Simulation summary

Na2MoF5 in P4/mmm
functional: PET-OMat-S (machine-learned potential)
remark: not the ground state; without LO-TO splitting
highest optical phonon frequency at Γ: 653 cm^-1

TiV2Rh9 in P-3m1, No. 164
functional: DFT (r2SCAN)
remark: without LO-TO splitting
highest optical phonon frequency at Γ: 274 cm^-1

ordered SnPTe0.5Se0.5 in Imm2, No. 44
functional: DFT (PBEsol)
remark: without LO-TO splitting
highest optical phonon frequency at Γ: 491 cm^-1

BSi2P in I-42d, No. 122, under 12 GPa
functional: DFT (PBEsol)
remark: without LO-TO splitting
highest optical phonon frequency at Γ: 839 cm^-1